Compound & Symmetry & Method & Calculated Eg [eV] \\
\hline
tetragonal Mg₂Rh₄AlSi & P4/mmm & WC & 0.00 \\
Mo2SSe3 & C2/m & DD-r²SCANH & 1.25 \\
rhombohedral BeMg₃TeS₃ & R3m & hybrid DFT (HSE06) & 2.76 \\
rhombohedral CdPb₂As₂ & R3̄m & hybrid DFT (HSE06) & 0.00 \\
ZnSc2SnN4 & I-4 & DFT (r2SCAN) & 2.55 \\
rhombohedral AlSiP & R3m & RS-DDH & 1.72 \\
trigonal YTlPbI₆ & P312 & PBE0 & 4.55 \\
monoclinic Li₂LaInTe₄ & P2/m & DFT (r2SCAN) & 0.30 \\